First-principles data

1. MgCl2 [Pa-3]: r²SCAN+rVV10 rigidity modulus 27.4 GPa, E 70.9 GPa